DFT results

Within r2SCAN+SOC, a Sn-on-Mg substitution in cubic Ba2MgPtO6 in Fm-3m, No. 225 (1-in-4 replacement) is found to have a substitution energy E_sub of 0.75 eV.
A Se-on-N substitution (next to 1 Al, 4 Sc and 1 Y) in orthorhombic YSc2AlN4 in Cmmm, No. 65 (1-in-16 replacement) was studied in PBEsol, where its substitution energy E_sub equals 2.59 eV.
Within LAK, Zn substituting for Al in Mg4AlSn in P4/mmm (1 in 4) is found to have a substitution energy E_sub of -0.07 eV.
Within r2SCAN+SOC, a Zr-on-Ta substitution (site 3 of 3) in monoclinic Ta5Mo3 in C2/m, No. 12 (1-in-15 replacement) (remark: doubtful: it includes the strain energy of another functional's geometry) is found to have a substitution energy E_sub of 0.65 eV.
Within PBEsol, a Ni-on-Pd substitution in monoclinic LaPdAl11 in C2/m, No. 12 (1-in-4 replacement) is found to have a substitution energy E_sub of 0.63 eV.
Zn substituting for Ga in Mo2GaC MAX phase in P63/mmc (1 in 8) was studied in vdW-DF3-opt2 (remark: doubtful: it includes the strain energy of another functional's geometry), where its substitution energy E_sub equals 0.35 eV.
Within PBEsol, an In-on-Sn substitution in tetragonal ordered CaPd2Sn0.5Si1.5 in P-4m2, No. 115 (1-in-4 replacement) is found to have a substitution energy E_sub of 0.18 eV.
Within PBEsol, Sn substituting for As (site 1 of 5) in In4Al3P2As5 in Cm (1 in 15) is found to have a substitution energy E_sub of 1.80 eV.